We ran a mean-field microkinetic model on rev-vdW-DF2 (worse than guessing on published processes) on the Rh(acac)3/purge/HI/purge/H₂/purge recipe for thermal ALD of Rh on Rh(111) (doses: 10 Pa for 2 s then 100 Pa for 10 s then 100 Pa for 10 s, with 5 s purges, acac: acetylacetonate) (remark: this model missed its lab check; the model has no sink for the precursor's carbon, so any that stays limits growth; no sign that the precursor is stable; rests on which adsorbates are assumed to crowd each other; the precursor may go on decomposing, so the real window may end far lower; the film may be impure; by-products leave only because the model's crowding weakens their binding) and found that its upper temperature limit of the ALD window (scanned from 50 to 400 °C) is 400 °C. We ran a mean-field microkinetic model on r2SCAN+rVV10//rev-vdW-DF2 (worse than guessing on published processes) on thermal ALD of iridium on the Ir(111) surface by sequential pulsing of (methylcyclopentadienyl)(1,5-cyclooctadiene)iridium(I) and O₂ (doses: 10 Pa for 2 s then 100 Pa for 10 s, with 5 s purges, cod: 1,5-cyclooctadiene) (remark: this model missed its lab check; the model has no sink for the precursor's carbon, so any that stays limits growth; no sign that the precursor is stable) and found that its upper temperature limit of the ALD window (scanned from 50 to 400 °C) is 400 °C.